First-principles data

Calculations on LaRu₂C₂ (lanthanum ruthenium carbide) (space group Fddd) with r2SCAN yield a La 5d orbital occupancy per atom of 2.0, an EF-referenced center of mass of the occupied La 5d partial DOS of -3.23 eV, a La 4f orbital occupancy per atom of 0.2, an EF-referenced center of mass of the occupied La 4f partial DOS of -2.28 eV, a Ru 4d orbital occupancy per atom of 6.7 and an EF-referenced center of mass of the occupied Ru 4d partial DOS of -3.57 eV. Calculations on the Nb-Pd-Pt compound Nb₂Pd₈Pt (space group C2/m) with r2SCAN yield an interband imaginary permittivity ε″ at 0.5 eV of 77, an interband imaginary permittivity ε″ at 0.75 eV of 50, an interband imaginary permittivity ε″ at 1 eV of 48, an interband imaginary permittivity ε″ at 1.25 eV of 42, an interband imaginary permittivity ε″ at 1.5 eV of 40 and an interband imaginary permittivity ε″ at 2 eV of 35. With r2SCAN, we obtain for CaNi3Zn2 (space group P6/mmm) an interband imaginary permittivity ε″ at 3 eV of 9.2 and an interband imaginary permittivity ε″ at 5 eV of 4.3. With r2SCAN, we obtain for Sr5Ta4O15 (space group P-3m1) a Ta 5d orbital occupancy per atom of 2.4, a tantalum 5d band centre (filled states only, valence band top at zero) of -3.61 eV, an O 2p orbital occupancy per atom of 5.0 and an oxygen 2p band centre (filled states only, valence band top at zero) of -2.18 eV. Calculations on the Ta-Nb-Fe compound Ta₃NbFe₂ (space group P4/mmm) with r2SCAN yield a volume-normalised absorption cross-section of a small spherical particle in water over 400–700 nm of 13 μm²/μm³ and a volume-normalised absorption cross-section of a small spherical particle in water over 700–1350 nm of 3.7 μm²/μm³. Calculations on RaSrSe₂ (radium strontium selenide) (space group R3̄m) with r2SCAN+rVV10 yield an E above hull of 23 meV atom⁻¹, a cohesion energy of 4.55 eV per atom, a density of 5.64 g/cc and a ΔHf (incl. SOC) of -2.296 eV per atom. Calculations on the Sr-Ca-Sn compound Sr₂CaSn₉ (space group P4/mmm) with r2SCAN yield a Sn 5s orbital occupancy per atom of 1.7, an EF-referenced center of mass of the occupied Sn 5s partial DOS of -6.87 eV, a Sn 5p orbital occupancy per atom of 2.7 and an EF-referenced center of mass of the occupied Sn 5p partial DOS of -2.63 eV. Calculations on FrAs4O6Br (space group P6/mmm) with HSE06 yield a theoretical smallest direct gap of 4.59 eV, a theoretical energy gap including spin-orbit interaction of 4.21 eV and a theoretical minimum vertical band gap in the presence of SOC of 4.57 eV. With r2SCAN, we obtain for the Pt-Au-Zn compound Pt₆AuZn₅ (space group Immm) a formation energy from the elements of -0.52 eV per atom. With r2SCAN, we obtain for Cu₃AsSe₂S₂ (space group C2) a Cu 3d orbital occupancy per atom of 9.7, an EF-referenced center of mass of the occupied Cu 3d partial DOS of -2.41 eV, an As 4s orbital occupancy per atom of 1.6, an EF-referenced center of mass of the occupied As 4s partial DOS of -12.72 eV, an As 4p orbital occupancy per atom of 2.8 and a Se 4p orbital occupancy per atom of 4.6. With r2SCAN, we obtain for ZrTi2Ni4As4 (space group Pm) a formation energy from the elements of -0.78 eV per atom. Calculations on Ti₄CP₂ (space group Pbam) with r2SCAN yield a mean imaginary dielectric constant ε₂ due to interband transitions at wavelengths of 800 to 2500 nm of 34.